r²SCAN+U+rVV10 run on Sc2Ti2O7 [C2/m], (021) surface finished: surface energy σ = 1.25 J m⁻²
r²SCAN+rVV10 run on Bi₅Ir₂O₁₂ [C2/m] finished: E_form = -1.18 eV per atom
r²SCAN+rVV10 run on ullmannite-type IrSbSe [P2₁3] finished: mass per unit volume = 10.92 g/cm^3, energy relative to competing phases = -129 meV per atom, cohesive energy of the solid = 4.92 eV per atom; vs measured: density 11.04 g/cm³ (pyrite type, 298 K, ordered, X-ray density)
r2SCAN run on (2 1 0) Ti₇W₈ surface [P4₂/mnm] finished: surface energy σ = 2.78 J m⁻²
r2SCAN run on TiZn₂Al [P4/mmm] finished: bulk modulus B0 = 116 GPa
HSE06 run on BeGeAsP [Cc] finished: calculated minimum direct energy gap = 1.73 eV
r2SCAN run on MgNiF₆ [R-3] finished: modulus of rigidity = 40 GPa, modulus of elasticity = 92 GPa
Boltzmann equation in r²SCAN+rVV10, with Hg's mass set to 112.4 run on HgSnAs₂ [I-42d], temperature: 300, grain: 20, mass of: Hg, mass: 112.4 (remark: without scattering by electrons) finished: phonon thermal conductivity along the b axis at room temperature from r²SCAN Boltzmann transport calculations with the mass of one atomic species modified = 1.59 W m⁻¹ K⁻¹, lattice thermal conductivity along the c axis at room temperature (BTE, r2SCAN, one element's mass modified) = 1.48 W m⁻¹ K⁻¹, orientationally averaged lattice thermal conductivity κ_lat with boundary scattering in 20 nm grains and the mass of one element changed (r²SCAN-BTE, T = 300 K) = 0.81 W m⁻¹ K⁻¹